Computed values

When Ru(0001) with adsorbed Ru(CH2CHCHCH)(CO)3 is calculated with rev-vdW-DF2, the shortest Ru-Ru bond length at the adsorbate/surface interface is 2.53 Å, the minimum bond length from adsorbed-species carbon to surface ruthenium is 1.95 Å, the minimum bond length from adsorbed-species hydrogen to surface ruthenium is 1.89 Å, the r(C–H) within the adsorbate is 1.19 Å, the maximum C-C bond length within the adsorbate is 1.45 Å and the maximum Ru-C bond length within the adsorbate is 2.53 Å.
When RuO2 adsorbed on CsCl-type RuSi(110) with Ru/Si termination is calculated with rev-vdW-DF2 (remark: the surface itself rearranges), the shortest Ru-Ru bond length at the adsorbate/surface interface is 2.34 Å, the minimum bond length from adsorbed-species oxygen to surface silicon is 1.62 Å and the r(Ru–O) within the adsorbate is 1.95 Å.